Computed values

| compound | symmetry | system | theory | remark | electron affinity [eV] |
|---|---|---|---|---|---|
| Ag2GeS2Te | Imm2 | (010) surface, 5.9 Å film | HSE06 | - | 4.30 |
| Sb6STe8 | - | two-dimensional crystal | LDA | doubtful | 4.73 |